Computed values

crystal & symmetry & system & functional & energy relative to the unstrained cell [meV/atom] & mean in-plane stress, positive in tension [GPa] \\
\hline
Ba2SnTiO6 & P4/mmm & +1% biaxial strain in the (110) plane & DFT-PBEsol & 2.519 & 3.289 \\